{"formula": "Cu2GaBS4", "sg": "I-4", "case": "holes", "xc": "HSE06+SOC", "maximum power factor per unit relaxation time (PF/τ) at room temperature [×10¹⁰ W/(m K² s)]": 23, "maximum power factor per unit relaxation time (PF/τ) at 600 K [×10¹⁰ W/(m K² s)]": 56, "maximum power factor per unit relaxation time (PF/τ) at 900 K [×10¹⁰ W/(m K² s)]": 73}